DFT results

near-interface V_Si at SiO2/4H-SiC(1-100), 2.8 Å into the 4H-SiC from interface 1, at a site bonded to 4 C by HSE (remark: one site in one model) → total spin magnetic moment (q = -4) 0.00 Bohr magnetons, d(C–C), shortest across the vacancy in the -4 charge state 3.29 angstrom
near-interface oxygen vacancy in a-La2O3/a-HfO2, 2.2 Å into the amorphous HfO2 from interface 2, at a site bonded to 4 Hf by HSE (remark: one site in one model) → total spin magnetic moment (q = +1) 1 Bohr magnetons, d(Hf–Hf), shortest across the vacancy in the +1 charge state 3.30 angstrom, max. Hirshfeld spin per atom (Hf, q = +1) 0.22 Bohr magnetons
O vacancy near the interface of SiO2 on the polar faces of Al0.25Ga0.75N, 2.6 Å into the amorphous SiO2 from interface 1, the metal face, (0001), of Al0.25Ga0.75N against SiO2, at a site bonded to 2 Si by HSE (remark: one site in one model) → total spin magnetic moment (q = +1) 1 Bohr magnetons, d(Si–Si), shortest across the vacancy in the +1 charge state 2.73 angstrom, max. Hirshfeld spin per atom (Si, q = +1) 0.30 Bohr magnetons
interstitial-type O defect near the boundary of non-crystalline Al2O3 on non-crystalline SiO2, 5.5 Å into the amorphous SiO2 from interface 1, bonded to 2 Si at charge +1, bonded to 2 Si at charge -2 by HSE (remark: one site in one model; the defect moves or rebonds away from this site) → total spin magnetic moment (q = 0) 0.00 Bohr magnetons, shortest interatomic distance from the O atom to a bonded neighbour, Si, charge state 0 1.594 angstrom, intrinsic atomic orbital (IAO) partial charge of O in charge state 0 -0.92 e
interstitial O near the interface of orthorhombic Hf0.5Zr0.5O2(100) on amorphous Al2O3, 0.6 Å into the orthorhombic Hf0.5Zr0.5O2 from interface 1, bonded to 1 Al + 1 Hf + 1 O + 1 Zr at charge +2, bonded to 1 Al + 1 Hf + 1 Zr at charge -2 by HSE (remark: one site in one model) → total spin magnetic moment (q = +1) 1 Bohr magnetons, nearest-neighbour distance of the O atom (O–O), q = +1 1.311 angstrom, intrinsic atomic orbital (IAO) partial charge of O in charge state +1 -0.24 e, max. Hirshfeld spin per atom (O, q = +1) 0.55 Bohr magnetons
Sb on Si's site near the interface of SiO2 on Si0.75Ge0.25(001) strained to Si, 1.7 Å into the amorphous SiO2 from interface 1, at a site bonded to 4 O by HSE (remark: one site in one model) → total spin magnetic moment (q = +1) 0.00 Bohr magnetons, shortest interatomic distance from the Sb atom to a bonded neighbour, O, charge state +1 1.915 angstrom, intrinsic atomic orbital (IAO) partial charge of Sb in charge state +1 1.57 e
an O vacancy with added S near the interface of amorphous HfO2 on amorphous InGaZnO4, 5.7 Å into the amorphous HfO2 from interface 1 by HSE (remark: one site in one model; the defect moves or rebonds away from this site; its depth differs with its charge) → total spin magnetic moment (q = +2) 0.00 Bohr magnetons, shortest interatomic distance from the S atom to a bonded neighbour, O, charge state +2 1.688 angstrom, intrinsic atomic orbital (IAO) partial charge of S in charge state +2 0.08 e
Ga dangling bond (backed by three N) with added NH2 near the interface of HfO2 on GaN(0001), 0.7 Å into the GaN from interface 1, the Ga face, (0001), of GaN against HfO2 by HSE (remark: one site in one model; the passivant also bonds to other atoms; its depth differs with its charge) → total spin magnetic moment (q = 0) 0.00 Bohr magnetons
an extra In atom in amorphous SiOₓ with x = 1.75, charge +3, mean over cells' lowest sites by r²SCAN (remark: the glass is a bond-switching model) → M_tot 0.0 Bohr magnetons
Zr substituting for Si near the interface of orthorhombic-phase Hf0.5Zr0.5O2(100) on amorphous SiO2, 5.9 Å into the amorphous SiO2 from interface 1, at a site bonded to 4 O by HSE (remark: one site in one model) → total spin magnetic moment (q = 0) 0.00 Bohr magnetons, shortest interatomic distance from the Zr atom to a bonded neighbour, O, charge state 0 1.901 angstrom, intrinsic atomic orbital (IAO) partial charge of Zr in charge state 0 1.75 e
interstitial-type O defect near the boundary of non-crystalline SiO2 on non-crystalline InGaZnO4, 1.8 Å into the amorphous InGaZnO4 from interface 1, bonded to 1 In + 1 Si + 1 Zn at charge +2, bonded to 1 In + 1 Si + 1 Zn at charge -2 by HSE (remark: one site in one model; the defect moves or rebonds away from this site; its depth differs with its charge) → total spin magnetic moment (q = +2) 2 Bohr magnetons, shortest interatomic distance from the O atom to a bonded neighbour, Si, charge state +2 1.653 angstrom, intrinsic atomic orbital (IAO) partial charge of O in charge state +2 -0.99 e, max. Hirshfeld spin per atom (O, q = +2) 0.93 Bohr magnetons
an O vacancy with added F near the interface of amorphous ZrO2 on amorphous SiO2, 0.3 Å into the amorphous ZrO2 from interface 1 by HSE (remark: one site in one model) → total spin magnetic moment (q = 0) 1 Bohr magnetons, shortest interatomic distance from the F atom to a bonded neighbour, Si, charge state 0 1.615 angstrom, intrinsic atomic orbital (IAO) partial charge of F in charge state 0 -0.51 e, max. Hirshfeld spin per atom (Zr, q = 0) 0.50 Bohr magnetons